Q: What does r2SCAN give for SrPt₂Zn₃ (P6/mmm, no. 191) (under +1.12% shear between [112̄0] and [11̄00])?
A: The D(E) averaged from about 0.2 eV below to about 0.2 eV above EF is 0.330 states/eV per atom, the E_strained − E_unstrained is 0.304 meV atom⁻¹ and the shear stress component is 0.463 GPa.

Q: What does HSE06 give for NbRhCu (I4mm, no. 107)?
A: The D(E) averaged from about 0.2 eV below to about 0.2 eV above EF is 0.590 states/eV per atom and the mean carrier speed at the Fermi energy is 3.300 10⁵ m/s.

Q: What does mBEEF give for La₂ZnO₂ (I4/mmm, no. 139)?
A: The D(E) averaged from about 0.2 eV below to about 0.2 eV above EF is 0.584 states/eV per atom.

Task: estimate the r2SCAN result for ordered W₁.₅Mo₀.₅Ru (P4/mmm, no. 123) (in the unit cell of Nb₃MoRu₂).
Answer: D(E) averaged from about 0.2 eV below to about 0.2 eV above EF 1.365 states/eV per atom, Drude plasma energy ħω_p averaged over directions 4.930 eV, basal-plane Drude plasma energy ħω_p 5.224 eV, ωp ∥ c 4.280 eV, direction-averaged ρλ 7.719 10⁻¹⁶ Ω m² and ρλ perpendicular to the c-axis 6.654 10⁻¹⁶ Ω m²

Q: What does PBEsol give for Sr₂NiCuSb₂ (P6̄m2, no. 187) (-1.2% (0001) biaxial strain)?
A: The D(E) averaged from about 0.2 eV below to about 0.2 eV above EF is 0.480 states/eV per atom, the E_strained − E_unstrained is 3.601 meV atom⁻¹ and the average in-plane normal stress (+ tensile, − compressive) is -2.049 GPa.

Task: estimate the LDA result for YWB₄ (P6/mmm, no. 191).
Answer: D(E) averaged from about 0.2 eV below to about 0.2 eV above EF 0.264 states/eV per atom

Q: What does r2SCAN give for ZrCoSi₂ (R3̄m, no. 166)?
A: The D(E) averaged from about 0.2 eV below to about 0.2 eV above EF is 0.530 states/eV per atom, the mean carrier speed at the Fermi energy is 4.412 10⁵ m/s, the Drude plasma energy ħω_p averaged over directions is 4.579 eV, the basal-plane Drude plasma energy ħω_p is 4.993 eV, the ωp ∥ c is 3.612 eV and the direction-averaged ρλ is 11.25 10⁻¹⁶ Ω m².

Q: What does WC give for molybdenum diphosphide (C2/m, no. 12) (+1.5% (001) biaxial strain)?
A: The D(E) averaged from about 0.2 eV below to about 0.2 eV above EF is 0.268 states/eV per atom, the E_strained − E_unstrained is 7.439 meV atom⁻¹ and the average in-plane normal stress (+ tensile, − compressive) is 5.043 GPa.

Q: What does PBEsol give for Nb₂RuN (P6̄m2, no. 187)?
A: The D(E) averaged from about 0.2 eV below to about 0.2 eV above EF is 0.959 states/eV per atom, the mean carrier speed at the Fermi energy is 2.873 10⁵ m/s, the Drude plasma energy ħω_p averaged over directions is 4.712 eV, the basal-plane Drude plasma energy ħω_p is 5.264 eV, the ωp ∥ c is 3.345 eV and the direction-averaged ρλ is 7.525 10⁻¹⁶ Ω m².

Q: What does r²SCAN+SOC give for HfZrW2Ge2 (I4mm) (on the lattice of HfZrV2Ge2)?
A: The D(E) averaged from about 0.2 eV below to about 0.2 eV above EF is 0.383 states/eV per atom.

Task: estimate the r2SCAN result for ordered InP₀.₂Sb₀.₈ (R3m, no. 160) (-3% (0001) biaxial strain).
Answer: D(E) averaged from about 0.2 eV below to about 0.2 eV above EF 0.034 states/eV per atom, E_strained − E_unstrained 19.23 meV atom⁻¹ and average in-plane normal stress (+ tensile, − compressive) -3.215 GPa

Q: What does PBEsol give for ordered Hf₀.₅Zr₀.₅Se₁.₅Te₀.₅ (P3m1, no. 156) (uniaxial strain ε = -1.5% along [11̄00])?
A: The D(E) averaged from about 0.2 eV below to about 0.2 eV above EF is 0.195 states/eV per atom.

Q: What does MS2 give for LaPt₂Al₂ (P4/mmm, no. 123)?
A: The D(E) averaged from about 0.2 eV below to about 0.2 eV above EF is 0.609 states/eV per atom.

Task: estimate the PBEsol result for Ru₂Si (Fm3̄m, no. 225) (at 4 GPa).
Answer: D(E) averaged from about 0.2 eV below to about 0.2 eV above EF 1.073 states/eV per atom and mean carrier speed at the Fermi energy 5.098 10⁵ m/s

Task: estimate the r2SCAN result for Zr₂MgAl (Cmmm, no. 65).
Answer: D(E) averaged from about 0.2 eV below to about 0.2 eV above EF 0.744 states/eV per atom, Drude plasma energy ħω_p averaged over directions 3.781 eV and direction-averaged ρλ 15.18 10⁻¹⁶ Ω m²

Task: estimate the AM05 result for CrCu5 (P4/mmm) (on the lattice of CrNi5).
Answer: D(E) averaged from about 0.2 eV below to about 0.2 eV above EF 0.503 states/eV per atom